First-principles data

According to DFT (r2SCAN), a Si DB backed by three O atoms near the Si(001)/SiO₂ interface (3.1 Å into the amorphous SiO2 from interface 1, total charge 0, reaction: Si• + H2O → Si-OH + H) (remark: one path at one site in one model; the bonds that change differ from those named; the released atom ends up bonded, not free; not checked against measurements) has a TS energy referenced to the separated reactants, neutral dangling bond and gas-phase H₂O of -0.19 eV and a ΔE_FS vs. DB⁰ + H₂O(g) of -1.76 eV.
According to hybrid DFT (HSE06), a Si dangling bond (backed by three Si, a centre of the Pb family) near the interface of SiO₂ layer on Si₀.₇₅Ge₀.₂₅(110) strained to match silicon in-plane (0.7 Å into the Si0.75Ge0.25 from interface 2, total charge 0, reaction: Si• + H2O → Si-OH + H) (remark: one path at one site in one model; the bonds that change differ from those named; the released atom ends up bonded, not free; not checked against measurements) has a TS energy referenced to the separated reactants, neutral dangling bond and gas-phase H₂O of 1.30 eV.